{"compound": "Ag₄TeSe₃S₂", "space_group": "Cm, No. 8", "method": "hybrid DFT (HSE06)", "remark": "doubtful: it includes the strain energy of another functional's geometry", "ΔH_mix relative to Ag₄TeSe₅ (I4/m) and Ag₄TeS₅ (I4/m) [meV/atom]": -0.836}